First-principles data

an O vacancy near the interface of amorphous HfO2 on amorphous InGa3Zn2O8 (1.0 Å into the amorphous HfO2 from interface 1, at a site bonded to 3 Hf) was studied in r²SCAN (remark: one site in one model; one charge is only metastable; includes a wider rearrangement of the stack; a lower structure may be missing; the same calculation in HSE06 missed its lab check), where its thermodynamic transition level ε(+2/+1) relative to the valence band maximum of amorphous InGa3Zn2O8 equals 4.01 eV and its thermodynamic transition level ε(+2/0) relative to the valence band maximum of amorphous InGa3Zn2O8 equals 3.55 eV.
Within r²SCAN, an O vacancy with 2 N in place of 2 O beside it near the interface of amorphous Al2O3 on amorphous InGa3Zn2O8 (0.7 Å into the amorphous Al2O3 from interface 1) (remark: one site in one model; one charge is only metastable; the glass itself may hold the carrier; includes a wider rearrangement of the stack; the same calculation in HSE06 missed its lab check) is found to have a thermodynamic transition level ε(+4/+3) relative to the valence band maximum of amorphous InGa3Zn2O8 of 0.19 eV.